HSE06 hybrid DFT run on Al1 Ga3 O8 Si1 [#8], F_O defect (site 2 of 8), 1 out of 16 finished: computed largest spacing between adjacent energy levels near the Fermi level = 4.336 eV, computed E_LUMO − E_HOMO = 0.000 eV